Simulation summary

| Formula | System | Theory | Remark | ¹⁷O A_iso [MHz] | Anisotropic ¹⁷O hyperfine coupling constant b (A∥ = a + 2b) [MHz] | ¹⁷O quadrupole coupling constant [MHz] | Voronoi atomic spin population ρ [electrons] |
|---|---|---|---|---|---|---|---|
| baddeleyite-type HfO₂ | defect pair of a niobium substitutional on hafnium and an aluminum substitutional on hafnium, charge +1, spin 1/2, about C1 symmetry, nucleus: O with 3 Hf at 2.03 to 2.16 Å, 2.94 Å from the atom with the most spin | PBEsol on HSE06 geometries | a lower, rearranged state exists | -2.21 | -6.05 | -0.89 | 0.037 |